Calculated properties

Formula & Space group & Case & Functional & Remark & Result & experiment \\
\hline
ordered MoSe$_{0.5}$Te$_{1.5}$ & - & neutral Mo on the Se site in a sheet, 36-atom cell & HSE06 & doubtful & E$_{vac}$ − E$_F$ 4.4 eV & - \\
Li$_3$MnO$_4$ & #31 & - & PBEsol & - & Voigt–Reuss–Hill shear modulus 31.72 GPa; VRH Young's modulus 82.19 GPa; largest local spin magnetic moment μ$_{spin}$ 1.480 μB; Voigt-Reuss-Hill Poisson ratio ν$_{VRH}$ 0.296 & - \\
Hf$_2$V$_3$Co & #166 & neutral vacancy on the Co sublattice, 24-atom cell, from the pure elements & SevenNet-0 (machine-learned potential) & - & energy of formation 2.6 eV & - \\
NbAuAl & #107 & - & r²SCAN+SOC & - & DOS near E$_F$ (about ±0.4 eV) 0.466 states/eV per atom & - \\
La$_9$Al$_3$N$_2$ & #164 & - & HSE06 & - & DOS near E$_F$ (about ±0.4 eV) 0.605 states/eV per atom & - \\
Hf4InN3 & P63/mmc & neutral In-on-Hf antisite (6-fold site), 48-atom cell, from the pure elements & PBEsol & - & energy of formation 5.5 eV & - \\
Sc$_4$FeRh$_3$ & #139 & neutral Sc on the Rh site (site 2 of 2), 32-atom cell, from the pure elements & PET-MAD-S 1.6 (machine-learned potential) & - & energy of formation 3.0 eV & - \\
RuTlF$_6$(11$\bar{2}$0) slab & #166 & 7.7 Å film & HSE06 & - & CBM depth below vacuum 6.2 eV & - \\
K$_2$PbSeTe & #2 & Sn substituting for Pb, 1 in 6 & BEEF-vdW & doubtful: it includes the strain energy of another functional's geometry & energy of substitution 0.0 eV & - \\
CaMgY2Au4 & R-3m & Ti substituting for Ca, 1 in 4 & PBEsol & - & energy of substitution 0.9 eV & - \\
Mg2Si & P-62m & - & rev-vdW-DF2 & doubtful: it includes the strain energy of another functional's geometry & formation energy per atom -0.1 eV atom⁻¹ & Mg2Si (cubic, Fm-3m): formation enthalpy -63.59 kJ/mol \\
ScZr$_5$Rh$_6$ & #65 & - & HSEsol & - & calculated E$_{gap}$ 0.0 eV & - \\
CoTa$_2$Se$_6$ & #12 & - & rev-vdW-DF2 & - & DOS near E$_F$ (about ±0.4 eV) 0.656 states/eV per atom & - \\
Ir & #139 & substitutional Nb impurity, 1 in 36 & LDA (VWN) & - & DOS near E$_F$ (about ±0.4 eV) 0.931 states/eV per atom & - \\
Ti$_3$Rh$_2$Pt$_2$ & #12 & - & PET-OMat-S (machine-learned potential) & without LO-TO splitting & highest optical phonon frequency at Γ 267 cm^-1 & - \\
Sr$_2$PtCu$_3$As$_4$ & #115 & Pb substituting for As (site 2 of 3), 12.5% Pb & r²SCAN & - & cell length a 4.414 angstrom; lattice parameter c 10.05 angstrom; average bond length at the dopant site (4 nearest neighbors) 2.693 angstrom; relative change in volume per atom 3.381 % & - \\
Sb$_2$SeTe$_2$ & #11 & neutral vacancy on the Se sublattice, 40-atom cell, from the pure elements & PET-OMat-S+D3(BJ) (machine-learned potential) & - & energy of formation 1.5 eV & - \\
La3As2S & Immm & (100) surface, 8.5 Å film & r²SCAN+SOC & - & E$_{vac}$ − E$_F$ 2.8 eV & - \\
Au5Cu4 & I4/mmm & (001) surface, 5.5 Å film & PBEsol & doubtful: the k-mesh, or the interpolation on it, may be too coarse & E$_{vac}$ − E$_F$ 4.9 eV & - \\
CaAl2Se4 & I422 & (100) surface, 11.2 Å film & HISS & - & CBM depth below vacuum 3.0 eV & - \\
Sc2Ni3SnGe & Pm & - & r²SCAN & - & formation energy per atom -0.6 eV atom⁻¹ & - \\
NiIn$_3$(100) slab & #136 & 16.9 Å film & PBEsol & - & surface energy σ 0.8 J/m² & - \\
V$_8$Sn(101) slab & #139 & 11.5 Å film & HSE06 & - & calculated E$_{gap}$ 0.0 eV & - \\
AlB$_2$ & #191 & Hf substituting for Al, 1 in 18 & r²SCAN & - & cell length a 2.993 angstrom; lattice parameter c 3.318 angstrom; average bond length at the dopant site (12 nearest neighbors) 2.458 angstrom; relative change in volume per atom 1.508 % & - \\